Simulation summary

HSE gives the (10-10) surface plane of Ca2Cu4GeSi (space group #164) (7.1 Å thick film) a calculated Eg of 0.00 eV.

LDA gives the (100) surface plane of BaBiFS2 (space group #129) (10.5 Å thick film) (remark: doubtful: it includes the strain energy of another functional's geometry) a surface formation energy of 0.65 J/m2.

MACE-MPA-0 (machine-learned potential) gives Al3PdRh2Zr3 (space group #189) a C44 of 76.03 GPa, a VRH Poisson's ratio of 0.382, a polycrystalline longitudinal sound velocity of 5.262 km s⁻¹, a polycrystalline shear wave velocity of 2.301 km s⁻¹ and a θD^el of 298.6 K.

HSE gives the (010) surface of Ba2CaTaO6 (space group C2/m) (11.9 Å film) an average DOS within approximately ±0.2 eV of the Fermi level of 0.616 states/eV per atom.

CHGNet 0.3.0 (machine-learned potential) gives the (001) surface plane of tetragonal CsO2 (7.1 Å thick film) a surface formation energy of 0.10 J/m2.

optPBE-vdW predicts that the (001) surface plane of Sn2YZn2 (space group #63) (6.5 Å thick film) has a calculated Eg of 0.00 eV.

MACE-MPA-0 (machine-learned potential) predicts that the (100) surface plane of In2Te (space group #63) (4.3 Å thick film) has a surface formation energy of 0.23 J/m2.

r²SCAN gives a Se dopant on a S site in AgPS (space group #62) (1/8 substitution) a calculated maximum gap around the Fermi energy of 0.266 eV and a calculated HOMO-LUMO gap of 0.266 eV.

MACE-MPA-0 (machine-learned potential) predicts that Cu substituting for Ge (5-fold site) in CaGe2O5 (space group Pbam) (1 in 8) has a ΔE_sub of 4.32 eV.

PET-OMat-S (machine-learned potential) predicts that the (100) surface plane of AgNbRb2S4 (space group #70) (4.4 Å thick film) has a surface formation energy of 0.81 J/m2.

vdW-DF predicts that the (110) surface of WPt5Cu4 (space group P4/mmm) (5.9 Å film) (remark: doubtful: it includes the strain energy of another functional's geometry) has a surface formation energy of 1.86 J/m2.

PET-OMAD-S (machine-learned potential) gives a neutral C vacancy in Ti2VCN2 (space group I4mm) (30-atom cell, from the pure elements) a formation enthalpy of 0.75 eV.

HSE gives a P dopant on a N site in CaNNi (space group #131) (1/8 substitution) an average DOS within approximately ±0.4 eV of the Fermi level of 0.337 states/eV per atom.

rVV10 gives AlMnSi (space group #107) an enthalpy of formation of -0.36 eV per atom.

GFN1-xTB (tight binding) gives a Ti dopant on a Si site (site 1 of 2) in 4H-CSi (x_Ti = 2.78%) a calculated maximum gap around the Fermi energy of 1.021 eV and a calculated HOMO-LUMO gap of 1.021 eV. Experimentally, undoped CSi (4H, P63mc) has a band gap of 3.26 eV (indirect).

r²SCAN predicts that La2MgP2 (space group #127) has an average DOS within approximately ±0.2 eV of the Fermi level of 0.169 states/eV per atom.